DFT results

Crystal & Symmetry & System & Theory & Remark & Result \\
\hline
bixbyite In2O3 & Ia-3 & Ga on In's site next to Zr on In's site, charge +1, on the In site with 6 O at 2.18 Å and the In site with 6 O at 2.13 to 2.23 Å & r²SCAN & such values missed their lab check & O 1s XPS binding energy shift from the pristine host (initial-state approximation, one atom 3.9 Å away from the defect center) 0.36 eV \\
cubic yttrium(III) oxide & Ia-3 & O$_{i}$-Al$_{Y}$ complex, charge state -2, at the Y site coordinated by 6 O at 2.25–2.33 Å & r²SCAN & such values missed their lab check & O 1s XPS binding energy shift from the pristine host (initial-state approximation, one atom 3.9 Å away from the defect center) -1.01 eV; O 1s XPS binding energy shift from the pristine host (initial-state approximation, one atom 4.3 Å away from the defect center) -1.13 eV \\
monoclinic gallia & - & Cl$_{O}$-Be$_{Ga}$ complex, defect charge 0, 4-fold Ga site (Ga–O 1.84–1.87 Å) and 3-fold O site (O–Ga 1.84–1.94 Å) & r²SCAN & such values missed their lab check & O 1s core-electron binding energy shift ΔCEBE referenced to defect-free bulk (initial-state model, mean of 3 atoms at a distance of 2.1 Å from the defect centre) -0.49 eV; O 1s XPS binding energy shift from the pristine host (initial-state approximation, one atom 3.0 Å away from the defect center) -0.08 eV; O 1s XPS binding energy shift from the pristine host (initial-state approximation, one atom 3.1 Å away from the defect center) -0.08 eV; O 1s XPS binding energy shift from the pristine host (initial-state approximation, one atom 3.8 Å away from the defect center) 0.31 eV; O 1s core-electron binding energy shift ΔCEBE referenced to defect-free bulk (initial-state model, mean of 2 atoms at a distance of 3.9 Å from the defect centre) 0.10 eV; O 1s core-electron binding energy shift ΔCEBE referenced to defect-free bulk (initial-state model, mean of 2 atoms at a distance of 4.0 Å from the defect centre) -0.08 eV \\
hexagonal lanthanum(III) oxide & P-3m1 & O$_{i}$-Zr$_{La}$ complex, charge state +1, at the O site with 6 La neighbors at 2.73 Å & r²SCAN & such values missed their lab check & O 1s XPS binding energy shift from the pristine host (initial-state approximation, one atom 3.1 Å away from the defect center) 0.38 eV; O 1s XPS binding energy shift from the pristine host (initial-state approximation, one atom 3.5 Å away from the defect center) 0.06 eV; O 1s XPS binding energy shift from the pristine host (initial-state approximation, one atom 3.6 Å away from the defect center) -0.04 eV; O 1s XPS binding energy shift from the pristine host (initial-state approximation, one atom 3.8 Å away from the defect center) 0.12 eV; O 1s XPS binding energy shift from the pristine host (initial-state approximation, one atom 4.5 Å away from the defect center) 0.09 eV \\
HfZrO4 & Pc & C on O's site next to Sc on Hf's site, polar orthorhombic phase, Hf and Zr in alternate (001) planes, charge +1, on the O site with 2 Hf at 2.04 to 2.13 Å and 1 Zr at 2.17 Å & r²SCAN & such values missed their lab check; the ground state's spin is unsure & O 1s XPS binding energy shift from the pristine host (initial-state approximation, one atom 6.0 Å away from the defect center) 0.30 eV \\
monoclinic HfO2 & P21/c & In on Hf's site next to Si on Hf's site, charge -1 & r²SCAN & such values missed their lab check & O 1s binding energy shift from the defect-free crystal in the initial-state approximation, for one atom 1.3 Å from the defect centre (lower value of 2 site types at this distance) 0.15 eV; O 1s BE shift vs. defect-free bulk in the initial-state approximation (single atom 1.3 Å from the defect centre, higher-valued of 2 environments at this distance) 0.30 eV; O 1s XPS binding energy shift from the pristine host (initial-state approximation, one atom 2.4 Å away from the defect center) 0.36 eV; O 1s XPS binding energy shift from the pristine host (initial-state approximation, one atom 2.5 Å away from the defect center) -0.17 eV; O 1s XPS binding energy shift from the pristine host (initial-state approximation, one atom 2.6 Å away from the defect center) -0.38 eV; O 1s XPS binding energy shift from the pristine host (initial-state approximation, one atom 2.9 Å away from the defect center) -0.39 eV \\
B1 magnesia & - & Sc$_{Mg}$-B$_{Mg}$ complex, q = +2 & r²SCAN & such values missed their lab check & O 1s core-electron binding energy shift ΔCEBE referenced to defect-free bulk (initial-state model, mean of 2 atoms at a distance of 3.7 Å from the defect centre) 0.88 eV; O 1s XPS binding energy shift from the pristine host (initial-state approximation, one atom 4.4 Å away from the defect center) 0.79 eV \\
ZrSiO4 & I41/amd & Y on Zr's site next to interstitial H, charge 0 & r²SCAN & such values missed their lab check & O 1s XPS binding energy shift from the pristine host (initial-state approximation, one atom 1.2 Å away from the defect center) 1.81 eV; O 1s XPS binding energy shift from the pristine host (initial-state approximation, one atom 1.8 Å away from the defect center) -0.38 eV; O 1s XPS binding energy shift from the pristine host (initial-state approximation, one atom 2.2 Å away from the defect center) -0.33 eV; O 1s XPS binding energy shift from the pristine host (initial-state approximation, one atom 2.3 Å away from the defect center) -0.07 eV; Si 2p XPS binding energy shift from the pristine host (initial-state approximation, one atom 2.3 Å away from the defect center) 0.41 eV; Si 2p XPS binding energy shift from the pristine host (initial-state approximation, one atom 2.8 Å away from the defect center) -0.08 eV \\